DFT results

ScTiP<sub>2</sub> in R-3m, fixed ScHfP<sub>2</sub> cell by DFT (PBEsol) → elastic Debye temperature θ<sub>D</sub> 533.1 K
Mn<sub>2</sub>RuGaN in P4/mmm by PET-OMat-S (machine-learned potential) → arithmetic mean of the Voigt and Reuss shear moduli 88.02 GPa, Hill Young's modulus E<sub>H</sub> 224.4 GPa, elastic stiffness constant C<sub>11</sub> 292.3 GPa, elastic stiffness constant C<sub>12</sub> 113.3 GPa, elastic stiffness constant C<sub>13</sub> 90.55 GPa, elastic stiffness constant C<sub>33</sub> 318.4 GPa
Cu5AuSn2 in Amm2, -2.25% biaxial strain in the (001) plane, other dimensions held by SevenNet-l3i5 (machine-learned potential) → E(ε) − E(0) 11.72 meV atom⁻¹, average in-plane normal stress (+ tensile, − compressive) -5.714 GPa
6H-Ba<sub>4</sub>Ta<sub>2</sub>O<sub>9</sub> in P6<sub>3</sub>/m, at 8 gigapascals by r2SCAN meta-GGA → electron band mass 1.05 mₑ
C<sub>18</sub>H<sub>15</sub>ClF<sub>3</sub>NO in P1 by DFT-LDA → cell volume per atom 9 Å³ per atom
PbTiTeO<sub>6</sub> in P-6c2 by MACE-MPA-0 (machine-learned potential) → cell volume per atom 15 Å³ per atom
Cr<sub>2</sub>Co<sub>8</sub>In<sub>5</sub>Ga in I4/mmm by mBEEF (remark: doubtful: it includes the strain energy of another functional's geometry) → heat of formation 0.1 eV atom⁻¹
MnFeGe in Pmmn by DFT-LDA → bulk modulus B 167 GPa
RbLi3In4H4 in Pm by WC → computed VBM–CBM gap 0.2 eV
InGaAlSb3 in Cm, -3% uniaxial strain along [001] by TPSSh (remark: doubtful: the k-mesh, or the interpolation on it, may be too coarse) → computed VBM–CBM gap 0.9 eV
RhCo<sub>4</sub>Ga<sub>5</sub> in P4/mmm, uniaxial [001] strain of +1%, laterally clamped by r2SCAN meta-GGA (remark: doubtful) → E(ε) − E(0) 0.809 meV atom⁻¹, axial stress under uniaxial loading (tensile positive) 2.162 GPa
Co2Cu4Al in C2/m by EAM (force field) (remark: doubtful: it relaxed to a cell whose proportions differ from the given one's by over 8%) → bulk modulus B 95 GPa
Ni2AuAl4 in R-3m, on the lattice of Ni2CuAl4 by DFT (PBEsol) → DOS near E<sub>F</sub> (about ±0.2 eV) 0.449 states/eV per atom
Ni4GaSn2Sb in I4/mmm by r²SCAN+rVV10 → cell volume per atom 17 Å³ per atom
TaCo in Pnma by DFT (PBEsol) → elastic Debye temperature θ<sub>D</sub> 327.9 K
C<sub>4</sub>N<sub>5</sub>S<sub>3</sub> in P-1 by vdW-DF2 → DOS near E<sub>F</sub> (about ±0.4 eV) 0.186 states/eV per atom
CaMnSb2 in P4/nmm, +3% biaxial strain in the (001) plane by TASK → magnetization M 0.0 Bohr magnetons per atom
TaNbWMo in Imm2 by rVV10 (remark: doubtful: it includes the strain energy of another functional's geometry) → heat of formation -0.1 eV atom⁻¹
C26H10N4 in P-1, at 2 GPa by r²SCAN+D3(BJ) (remark: doubtful: two programs disagree under rVV10) → unit-cell edge length c 11.61 Å, relative volume variation -11.66 %
Na3AlF6 in I4/mmm, at 20 GPa by DD-PBE0 → computed minimum direct band gap 12.25 eV
InAl<sub>3</sub>PSb<sub>3</sub> in R3m by LAK (remark: doubtful: it includes the strain energy of another functional's geometry) → heat of formation -0.3 eV atom⁻¹
CaMgCu2Sb2 in P-3m1 by r2SCAN meta-GGA → cell volume per atom 21 Å³ per atom
WSn<sub>3</sub>S<sub>2</sub>Se<sub>6</sub> in P3m1 by rev-vdW-DF2 → heat of formation -0.2 eV atom⁻¹
Ru5Pt4 in I4/mmm, +3% uniaxial strain along [110] by HSE06 hybrid DFT → DOS near E<sub>F</sub> (about ±0.2 eV) 0.575 states/eV per atom, E(ε) − E(0) 15.51 meV atom⁻¹, axial stress under uniaxial loading (tensile positive) 11.77 GPa
Al<sub>2</sub>Te<sub>5</sub> in C2/m, fixed Tl<sub>2</sub>Te<sub>5</sub> cell by mTASK → DOS near E<sub>F</sub> (about ±0.2 eV) 0.412 states/eV per atom
NiPtTe10 in C2/m by BEEF-vdW → DOS near E<sub>F</sub> (about ±0.4 eV) 0.424 states/eV per atom
Ta<sub>2</sub>FeCo<sub>2</sub> in Immm by WC → computed VBM–CBM gap 0.0 eV
CsRbF<sub>4</sub> in P4/mmm by PET-MAD-S 1.6 (machine-learned potential) → cell volume per atom 21 Å³ per atom
Li<sub>2</sub>PbGeS<sub>3</sub>Se in Cmc2<sub>1</sub>, 39% unlike-species pairs, Cm ordering by r2SCAN meta-GGA → heat of formation -0.9 eV atom⁻¹
Pd7Li3 in C2/m, on the lattice of Ni7Li3 by DFT (PBEsol) → average nearest-neighbour interatomic distance 2.269 Å, mean bond length between the Pd site and its 12 nearest neighbours 2.492 Å
lead manganese tungstate in #12, spins up-up-down by BEEF-vdW → magnetization M 0.2 Bohr magnetons per atom
NbRu<sub>2</sub>Al<sub>6</sub> in Fmmm by PET-OMat-S (machine-learned potential) → cell volume per atom 15 Å³ per atom